Calculated properties

NbCoB3 (Cmcm) (nonmagnetic calculation) was studied in r2SCAN meta-GGA, where its density equals 7.07 g/cm^3, its cohesive energy equals 6.49 eV/atom and its DOS at the Fermi level equals 0.264 per eV per atom.
Ca2Zn5Si (Amm2) was studied in r2SCAN meta-GGA, where its density equals 4.63 g/cm^3, its formation energy with respect to competing phases equals 46 meV/atom, its cohesive energy equals 2.35 eV/atom and its DOS at the Fermi level equals 0.44 per eV per atom.
Within r²SCAN+rVV10, Ba3RuO6 (P21/c) is found to have a density of 6.15 g/cm^3, a formation energy with respect to competing phases of 65 meV/atom and a cohesive energy of 5.37 eV/atom.
As measured, Cu2SiS3 (Cmc21) has a density of 3.81 g/cm³ (high-temperature form). Cu2SiS3 (Cmc2_1) was studied in r²SCAN+rVV10, where its density equals 4.03 g/cm^3, its formation energy with respect to competing phases equals 6 meV/atom and its cohesive energy equals 4.27 eV/atom.
Within r²SCAN+rVV10, TlAgTiTe3 (P2_1/m) is found to have a density of 7.36 g/cm^3, a formation energy with respect to competing phases of 6 meV/atom and a cohesive energy of 3.52 eV/atom.
When CdIn2Te4 (defect chalcopyrite, I-4) is measured, the density is 5.9 g/cm³. Within r²SCAN+rVV10, CdIn2Te4 (R-3m) (no spin) is found to have a density of 6.77 g/cm^3, a cohesive energy of 2.75 eV/atom and a DOS at the Fermi level of 0.247 per eV per atom.
1T-GeTe2 was studied in r²SCAN+rVV10, where its density equals 6.40 g/cm^3, its formation energy with respect to competing phases equals 128 meV/atom, its cohesive energy equals 2.94 eV/atom and its DOS at the Fermi level equals 0.61 per eV per atom.
K2MgGeTe4 (I-42m) was studied in r²SCAN+rVV10, where its density equals 4.37 g/cm^3, its formation energy with respect to competing phases equals -28 meV/atom and its cohesive energy equals 3.07 eV/atom.
In experiments on ZrO2 (P21/c), the cohesive energy is 7.59 eV per atom (atomization enthalpy at 298 K, from measured heats, thermochemical cycle). In experiments on ZrO2 (monoclinic, P21/c), the density is 5.65 g/cm³. Within r2SCAN meta-GGA, ZrO2 (Pca21) is found to have a density of 5.98 g/cm^3, a formation energy with respect to competing phases of 17 meV/atom and a cohesive energy of 7.50 eV/atom.
Fe5Pt6Ga (Immm) was studied in r2SCAN meta-GGA, where its density equals 14.97 g/cm^3, its formation energy with respect to competing phases equals 8 meV/atom, its cohesive energy equals 5.42 eV/atom and its DOS at the Fermi level equals 0.46 per eV per atom.
Within r2SCAN meta-GGA, Zr2ZnIn3 (Cmmm) is found to have a density of 7.87 g/cm^3, a formation energy with respect to competing phases of 3 meV/atom, a cohesive energy of 3.74 eV/atom and a DOS at the Fermi level of 0.41 per eV per atom.
Ag2PbHgSe3S (Cm) was studied in r²SCAN+rVV10, where its density equals 6.74 g/cm^3, its formation energy with respect to competing phases equals 117 meV/atom, its cohesive energy equals 2.84 eV/atom and its DOS at the Fermi level equals 0.08 per eV per atom.
Within r2SCAN meta-GGA, U4Nb4C7 (R3m) (no spin) is found to have a density of 11.54 g/cm^3, a cohesive energy of 7.16 eV/atom and a DOS at the Fermi level of 0.885 per eV per atom.
Within r2SCAN meta-GGA, Sr3NiRhO6 (R-3c) is found to have a density of 5.92 g/cm^3, a formation energy with respect to competing phases of 0 meV/atom, a cohesive energy of 5.13 eV/atom and a DOS at the Fermi level of 0.32 per eV per atom.
TmNi2Ge2 (I4/mmm) was studied in r2SCAN meta-GGA, where its density equals 9.23 g/cm^3, its formation energy with respect to competing phases equals -34 meV/atom and its DOS at the Fermi level equals 0.59 per eV per atom.
Within r²SCANh, Cr11Si24Te (F222) is found to have a density of 5.28 g/cm^3 and a formation energy with respect to competing phases of 296 meV/atom.
Within r2SCAN meta-GGA, GdYGa2O6 (Pmc2_1) is found to have a density of 7.20 g/cm^3, a formation energy with respect to competing phases of 28 meV/atom and a cohesive energy of 6.05 eV/atom.
Zr4SiN2 (Cmcm) was studied in GGA-PBEsol, where its density equals 6.66 g/cm^3, its formation energy with respect to competing phases equals 57 meV/atom and its DOS at the Fermi level equals 0.43 per eV per atom.
Within r²SCAN+rVV10, HgZnSe2 (R3m) is found to have a density of 6.89 g/cm^3, a formation energy with respect to competing phases of 43 meV/atom and a cohesive energy of 2.46 eV/atom.
When Ni5Si2 (hexagonal, P321) is measured, the density is 7.58 g/cm³. Within r2SCAN meta-GGA, Ni5Si2 (Cccm) is found to have a density of 7.66 g/cm^3, a formation energy with respect to competing phases of 45 meV/atom, a cohesive energy of 5.09 eV/atom and a DOS at the Fermi level of 0.49 per eV per atom.
YSc2Mg2 (I4/mmm) was studied in GGA-PBEsol, where its density equals 3.08 g/cm^3, its formation energy with respect to competing phases equals 34 meV/atom and its DOS at the Fermi level equals 1.61 per eV per atom.
Ti3GeO8 (Cmmm) was studied in r²SCAN+rVV10, where its density equals 4.73 g/cm^3, its formation energy with respect to competing phases equals 29 meV/atom and its cohesive energy equals 6.45 eV/atom.
Y5SnTe4 (I4/m) was studied in r2SCAN meta-GGA, where its density equals 6.02 g/cm^3, its formation energy with respect to competing phases equals 4 meV/atom, its cohesive energy equals 4.76 eV/atom and its DOS at the Fermi level equals 0.45 per eV per atom.
Y3Sb2Se (Immm) was studied in r²SCAN+rVV10, where its density equals 5.91 g/cm^3, its formation energy with respect to competing phases equals -2 meV/atom, its cohesive energy equals 5.19 eV/atom and its DOS at the Fermi level equals 0.28 per eV per atom.
In the lab, PrMn2O5 (Pbam) shows a density of 5.9 g/cm³ (X-ray). mullite-type PrMn2O5 was studied in HSE06 hybrid DFT, where its density equals 5.88 g/cm^3 and its formation energy with respect to competing phases equals -87 meV/atom.
Mo7TeBr16Cl8 (Cm) was studied in r²SCAN+U+rVV10, where its density equals 4.24 g/cm^3 and its formation energy with respect to competing phases equals 86 meV/atom.
ZrIrGe (Pnma) was studied in r2SCAN meta-GGA, where its density equals 11.75 g/cm^3, its formation energy with respect to competing phases equals -96 meV/atom, its cohesive energy equals 6.53 eV/atom and its DOS at the Fermi level equals 0.58 per eV per atom.
Experimentally, AgTaS3 (phase not stated) has a density of 6.82 g/cm³ (orthorhombic, layered). Within r2SCAN meta-GGA, AgTaS3 (Cmcm) is found to have a density of 6.87 g/cm^3, a formation energy with respect to competing phases of 12 meV/atom and a cohesive energy of 4.71 eV/atom.
OsNb15N16 (Fmm2) was studied in r2SCAN meta-GGA, where its density equals 8.77 g/cm^3, its formation energy with respect to competing phases equals 142 meV/atom, its cohesive energy equals 6.80 eV/atom and its DOS at the Fermi level equals 0.25 per eV per atom.
Y5Ir2 (C2/c) was studied in r2SCAN meta-GGA, where its density equals 7.45 g/cm^3, its formation energy with respect to competing phases equals -6 meV/atom, its cohesive energy equals 5.66 eV/atom and its DOS at the Fermi level equals 0.92 per eV per atom.
Within r2SCAN meta-GGA, Rb2SrBr4 (Cmce) is found to have a density of 3.24 g/cm^3, a formation energy with respect to competing phases of 40 meV/atom and a cohesive energy of 3.38 eV/atom.
Y4GaN3 (P6_3/mmc) was studied in r2SCAN meta-GGA, where its density equals 5.64 g/cm^3, its formation energy with respect to competing phases equals 83 meV/atom, its cohesive energy equals 5.79 eV/atom and its DOS at the Fermi level equals 0.23 per eV per atom.